RPBE//r2SCAN+rVV10 gives an inhibitor layer of hexanethiol (bound by HexSH → C6H13* + S* + ½ H2) on clean molybdenum (110) surface (1.54 nm² cell) (remark: r2SCAN+rVV10 missed its lab check on layers' densities and losses; the first product reacted further; this form may be reached only by further steps) a ΔE per molecule added, θ = 0 → 0.7 nm⁻² of -2.79 eV, a ΔE per molecule added, θ = 0.7 → 1.3 nm⁻² of -2.77 eV, a ΔE per molecule added, θ = 1.3 → 2 nm⁻² of -2.38 eV, a ΔE per molecule added, θ = 2 → 2.6 nm⁻² of -1.77 eV and a ΔE per molecule added, θ = 2.6 → 3.3 nm⁻² of -1.90 eV.

RPBE//r2SCAN+rVV10 predicts that an inhibitor layer of methoxytrimethylsilane (bound by SiMe3(OMe) → SiC4H11O* + ½ H2) on bare Cu(111) (1.48 nm² cell) (remark: r2SCAN+rVV10 missed its lab check on layers' densities and losses; this layer may not form) has a ΔE per molecule added, θ = 0 → 0.7 nm⁻² of 1.67 eV, a ΔE per molecule added, θ = 0.7 → 1.3 nm⁻² of 1.60 eV and a ΔE per molecule added, θ = 1.3 → 2 nm⁻² of 1.85 eV.

rev-vdW-DF2//r2SCAN+rVV10 gives an inhibitor layer of methanethiol (bound by MeSH + OH* → CH3S* + H2O) on amorphous Al$_{2}$O$_{3}$ surface with an OH density of 7.2 nm⁻² (1.11 nm² cell) (remark: r2SCAN+rVV10 missed its lab check on layers' densities and losses; one patch of a glass that a learned potential made; the full layer is unfavourable at 200 °C and 100 Pa; the slab has a lower form) a ΔE per molecule added, θ = 3.6 → 4.5 nm⁻² of 0.28 eV and a ΔE per molecule added, θ = 4.5 → 5.4 nm⁻² of 0.67 eV.

optB88-vdW on rev-vdW-DF2 geometries predicts that an ordered monolayer of the phosphonic acid C10H6F17O3P (R-PO(OH)2 → RPO3H* + H*, R = 1H,1H,2H,2H-perfluorodecyl, H* on a surface anion) on bare monoclinic HfO$_{2}$(-111) substrate (remark: not checked against measurements; a small difference, which magnifies errors; at one density or more, protons moved, so the layer isn't quite the equation's product) has an incremental reaction energy per added molecule (2.29 → 3.44 nm⁻², negative if exothermic) of -3.3 eV.

HSE06-D3(BJ)//r2SCAN+rVV10 predicts that an inhibitor layer of hexafluoroacetylacetone (enol) (bound by Hhfac + OH* → C5HO2F6* + H2O) on amorphous SiO$_{2}$ with a methylated surface, used as a model of SiOCH, having 2.8 Si-CH$_{3}$ and 1.4 OH per square nanometer (1.45 nm² cell) (remark: r2SCAN+rVV10 missed its lab check on layers' densities and losses; another form might fill its gaps; one patch of a glass that a learned potential made; the slab may have a lower form; this layer may not form) has a ΔE per molecule added, θ = 0 → 0.7 nm⁻² of 0.13 eV and a ΔE per molecule added, θ = 0.7 → 1.4 nm⁻² of 1.06 eV.

rev-vdW-DF2//r2SCAN+rVV10 gives an inhibitor layer of 1,3-dimethylimidazol-2-ylidene (bound by IMe → C5H7N2* + ½ H2) on clean tungsten (110) surface (1.48 nm² cell) (remark: r2SCAN+rVV10 missed its lab check on layers' densities and losses; the full layer is bonded otherwise than a lone molecule) a ΔE per molecule added, θ = 2.7 → 3.4 nm⁻² of -1.79 eV and a ΔE per molecule added, θ = 3.4 → 4 nm⁻² of -0.98 eV.

rev-vdW-DF2 predicts that an ordered monolayer of the phosphonic acid C12H27O3P (R-PO(OH)2 → RPO3H* + ½ H2, R = dodecyl) on bare Ag(111) substrate (remark: not checked against measurements; a small difference, which magnifies errors) has an incremental reaction energy per added molecule (3.47 → 3.97 nm⁻², negative if exothermic) of -2.0 eV and an incremental reaction energy per added molecule (3.97 → 4.63 nm⁻², negative if exothermic) of -1.8 eV.

rev-vdW-DF2 gives an ordered monolayer of the phosphonic acid C8H19O3P (R-PO(OH)2 → RPO3* + H2, R = octyl) on bare Ru(0001) substrate (remark: not checked against measurements; a small difference, which magnifies errors) an incremental reaction energy per added molecule (3.17 → 3.97 nm⁻², negative if exothermic) of -3.2 eV and an incremental reaction energy per added molecule (3.97 → 4.54 nm⁻², negative if exothermic) of -2.4 eV.

rev-vdW-DF2 gives an ordered monolayer of the alkene C4H8 (Si-H* + R-CH=CH2 → Si-CH2CH2R*, R = ethyl) on H-passivated Si(111) surface with one H per top-layer Si (remark: not checked against measurements; a small difference, which magnifies errors) an incremental reaction energy per added molecule (3.13 → 3.91 nm⁻², negative if exothermic) of -1.7 eV and an incremental reaction energy per added molecule (3.91 → 5.21 nm⁻², negative if exothermic) of -0.5 eV.